Computed values

CuKO (I4/mmm) | hybrid DFT (HSE06) | computed Eg 2.84 eV
Ca3N3V (Cmcm) | DFT (r2SCAN) | ΔHf -1.26 eV atom⁻¹
LaOSeTl (P-3m1) | DFT (r2SCAN) | V/N 25.6 A^3/atom
MgPd2Sb (Fm-3m) | DFT-PBE | compression modulus 107 GPa
Br5Cs4Tl (C2/m) | r²SCAN+rVV10 | V/N 37.0 A^3/atom
CoF3 (Cmmm), element: Co | PBEsol+U+V | average U value from linear response theory 7.19 eV | average metal–ligand intersite Hubbard V from linear response 1.70 eV | d-orbital contribution to the valence band maximum from PBEsol+U+V 5 %
Ba2MoO6Ta (Fm-3m) | DFT (r2SCAN) | compression modulus 173 GPa
AgAsSr (P-6m2) | HSEsol | ΔHf -0.85 eV atom⁻¹
K3P (P63/mmc) | DFT (r2SCAN) | magnetic moment 0.00 μB/atom
Ge2VO6 (P42/mnm) | DFT-PBE | computed minimum direct energy gap 0.66 eV
LiAuTe2O8 (C2/m), no spin | DFT (r2SCAN) | computed Eg 1.85 eV
Mn7O8 (I4/mmm) | PBE+U | magnetic moment 0.00 μB/atom
Be3BN3 (P63cm) | DFT-PBE | magnetic moment 0.00 μB/atom
HgAuSCl (Pbcm) | hybrid DFT (HSE06) | computed Eg 3.00 eV
Na6Si2O7 (C2) | hybrid DFT (HSE06) | computed Eg 5.20 eV
Cs2O (P21/c) | DFT (r2SCAN) | magnetic moment 0.00 μB/atom
TlScTe2 (I4/mcm) | r²SCAN+rVV10 | magnetic moment 0.00 μB/atom
YLF (F4LiY) | hybrid DFT (HSE06) | computed minimum direct energy gap 10.42 eV; vs observed: band gap 10.0 eV (scheelite)
Rb2NaP (P63/mmc) | hybrid DFT (HSE06) | computed minimum direct energy gap 0.83 eV | mass per unit volume 2.73 g/cc
BCo3Fe (Cmcm) | DFT-PBE | magnetic moment 1.19 μB/atom
O-form O5P2 | DFT (r2SCAN) | ΔHf -2.11 eV atom⁻¹; vs observed: formation enthalpy -3096 kJ/mol for P4O10 (orthorhombic, 298 K)
LiBaBr3 (P21/m) | hybrid DFT (HSE06) | computed minimum direct energy gap 5.24 eV
TiSi5O12 (I-4) | DFT (r2SCAN) | magnetic moment 0.00 μB/atom
Zn4MnN4F (I-4) | r²SCAN+rVV10 | mass per unit volume 5.61 g/cc | E_hull (compound itself excluded from the hull) -5 meV atom⁻¹ | E_coh 3.60 eV atom⁻¹
F6MnPd2 (P42/mnm) | hybrid DFT (HSE06) | magnetic moment 0.11 μB/atom
AsIIr (P-3m1) | hybrid DFT (HSE06) | computed Eg 1.09 eV
BiMgMn (P21/m) | DFT (r2SCAN) | V/N 22.6 A^3/atom
Ba2CuO4Pd (C2/m) | r²SCAN+rVV10 | magnetic moment 0.00 μB/atom
Mn2O4V (C2/c) | r²SCAN+U | ΔHf -2.23 eV atom⁻¹
Rb2AgFeCl6 (P-3m1) | r²SCAN+U+rVV10 | ΔHf -1.48 eV atom⁻¹
AsCl4N3S20 (Pm) | r²SCAN+D4 | ΔHf -0.01 eV atom⁻¹
CsLa4Sb3Se2 (R3m) | hybrid DFT (HSE06) | ΔHf -1.70 eV atom⁻¹